DFT results

ZnInGaO4 in R3m, Si-for-O substitution (Si_O), ordered supercell, O site with 1 Zn + 3 In neighbours, charge state +4, Si relaxed off-site (interstitial–vacancy-like), free-carrier scattering excluded, 1×10²⁰ defects cm⁻³ by r2SCAN + T-matrix and Boltzmann transport (remark: this method missed its lab check on dopants that give free carriers; the defect's scattering is probably a little low; the real, disordered material conducts heat much less well; rough, as an atom is too loosely held to be harmonic) → ⟨τph-def⁻¹⟩ at 0.5 THz (IFC perturbation only) 0.54 ns⁻¹, ⟨τph-def⁻¹⟩ at 1 THz (IFC perturbation only) 19 ns⁻¹, ⟨τph-def⁻¹⟩ at 1.5 THz (IFC perturbation only) 140 ns⁻¹, ⟨τph-def⁻¹⟩ at 2 THz (IFC perturbation only) 250 ns⁻¹, ⟨τph-def⁻¹⟩ at 3 THz (IFC perturbation only) 140 ns⁻¹, ⟨τph-def⁻¹⟩ at 4 THz (IFC perturbation only) 180 ns⁻¹
sphalerite ZnSe, C-for-Zn substitution (C_Zn), with 1 × 10²⁰ cm⁻³ of charge-neutral defects by HSE06 (partly with r2SCAN force constants) + T-matrix and Boltzmann transport (remark: the same calculation in r2SCAN missed its lab check; from a small supercell, whose images affect the defect strongly) → ⟨τph-def⁻¹⟩ at 0.5 THz (IFC perturbation only) 1.4 ns⁻¹, ⟨τph-def⁻¹⟩ at 1 THz (IFC perturbation only) 80 ns⁻¹, ⟨τph-def⁻¹⟩ at 1.5 THz (IFC perturbation only) 110 ns⁻¹, ⟨τph-def⁻¹⟩ at 2 THz (IFC perturbation only) 42 ns⁻¹, ⟨τph-def⁻¹⟩ at 3 THz (IFC perturbation only) 34 ns⁻¹
ZB GaAs, Au in an interstitial position (Au_i), net charge +1 per defect, number density 1 x 10^20/cm^3, scattering by free charge carriers excluded by r2SCAN + T-matrix and Boltzmann transport (remark: this method missed its lab check on dopants that give free carriers; the defect's scattering is probably a little low) → ⟨τph-def⁻¹⟩ at 0.5 THz (IFC perturbation only) 0.081 ns⁻¹, ⟨τph-def⁻¹⟩ at 1 THz (IFC perturbation only) 2.0 ns⁻¹, ⟨τph-def⁻¹⟩ at 1.5 THz (IFC perturbation only) 55 ns⁻¹, ⟨τph-def⁻¹⟩ at 2 THz (IFC perturbation only) 77 ns⁻¹, ⟨τph-def⁻¹⟩ at 3 THz (IFC perturbation only) 84 ns⁻¹, ⟨τph-def⁻¹⟩ at 4 THz (IFC perturbation only) 89 ns⁻¹
4H-SiC, Pt in an interstitial position (Pt_i), 4H structure with 1e20 cm⁻³ charge-neutral defects by r2SCAN + T-matrix and Boltzmann transport (remark: this method missed its lab check) → ⟨τph-def⁻¹⟩ at 2 THz (IFC perturbation only) 1.1 ns⁻¹, ⟨τph-def⁻¹⟩ at 3 THz (IFC perturbation only) 9.2 ns⁻¹, ⟨τph-def⁻¹⟩ at 4 THz (IFC perturbation only) 69 ns⁻¹, ⟨τph-def⁻¹⟩ at 6 THz (IFC perturbation only) 170 ns⁻¹, ⟨τph-def⁻¹⟩ at 8 THz (IFC perturbation only) 160 ns⁻¹, ⟨τph-def⁻¹⟩ at 12 THz (IFC perturbation only) 140 ns⁻¹
cubic ZnTe, Si-for-Te substitution (Si_Te), net charge -2 per defect, number density 1 x 10^20/cm^3, scattering by free charge carriers excluded by PBEsol (partly with r2SCAN force constants) + T-matrix and Boltzmann transport (remark: the same calculation in r2SCAN missed its lab check on dopants that give free carriers; the defect's scattering is probably a little low; the change in the bonds probably reaches beyond the atoms calculated) → ⟨τph-def⁻¹⟩ at 0.5 THz (IFC perturbation only) 0.029 ns⁻¹, ⟨τph-def⁻¹⟩ at 1 THz (IFC perturbation only) 2.4 ns⁻¹, ⟨τph-def⁻¹⟩ at 1.5 THz (IFC perturbation only) 48 ns⁻¹, ⟨τph-def⁻¹⟩ at 2 THz (IFC perturbation only) 32 ns⁻¹
cubic BP, N in an interstitial position (N_i), net charge -1 per defect, number density 1 x 10^20/cm^3, scattering by free charge carriers excluded by PBEsol (partly with r2SCAN force constants) + T-matrix and Boltzmann transport (remark: the same calculation in r2SCAN missed its lab check on dopants that give free carriers; from a small supercell, whose images affect the defect strongly; rough, as an atom is too loosely held to be harmonic) → ⟨τph-def⁻¹⟩ at 1.5 THz (IFC perturbation only) 0.027 ns⁻¹, ⟨τph-def⁻¹⟩ at 2 THz (IFC perturbation only) 0.099 ns⁻¹, ⟨τph-def⁻¹⟩ at 3 THz (IFC perturbation only) 1.1 ns⁻¹, ⟨τph-def⁻¹⟩ at 4 THz (IFC perturbation only) 52 ns⁻¹, ⟨τph-def⁻¹⟩ at 6 THz (IFC perturbation only) 46 ns⁻¹, ⟨τph-def⁻¹⟩ at 8 THz (IFC perturbation only) 74 ns⁻¹
C in Fd-3m, I on C's site, charge +2, 1 unpaired electron, no free-carrier scattering, 1e20 defects/cm³ by r2SCAN + T-matrix and Boltzmann transport (remark: this method missed its lab check on dopants that give free carriers; leaves out scattering by the defect's spin or reorientation) → ⟨τph-def⁻¹⟩ at 4 THz (IFC perturbation only) 5.0 ns⁻¹, ⟨τph-def⁻¹⟩ at 6 THz (IFC perturbation only) 56 ns⁻¹, ⟨τph-def⁻¹⟩ at 8 THz (IFC perturbation only) 420 ns⁻¹, ⟨τph-def⁻¹⟩ at 12 THz (IFC perturbation only) 150 ns⁻¹, ⟨τph-def⁻¹⟩ at 16 THz (IFC perturbation only) 150 ns⁻¹, ⟨τph-def⁻¹⟩ at 24 THz (IFC perturbation only) 120 ns⁻¹
bixbyite In2O3 in Ia-3, Zn-for-In substitution (Zn_In), In site of C2 symmetry, q = 0, 1 unpaired e⁻, nd = 1×10²⁰ cm⁻³ by HSE06 (partly with r2SCAN force constants) + T-matrix and Boltzmann transport (remark: the same calculation in r2SCAN missed its lab check; leaves out scattering by the defect's spin or reorientation; the change in the bonds probably reaches beyond the atoms calculated) → ⟨τph-def⁻¹⟩ at 0.5 THz (IFC perturbation only) 0.14 ns⁻¹, ⟨τph-def⁻¹⟩ at 1 THz (IFC perturbation only) 2.2 ns⁻¹, ⟨τph-def⁻¹⟩ at 1.5 THz (IFC perturbation only) 11 ns⁻¹, ⟨τph-def⁻¹⟩ at 2 THz (IFC perturbation only) 32 ns⁻¹, ⟨τph-def⁻¹⟩ at 3 THz (IFC perturbation only) 110 ns⁻¹, ⟨τph-def⁻¹⟩ at 4 THz (IFC perturbation only) 71 ns⁻¹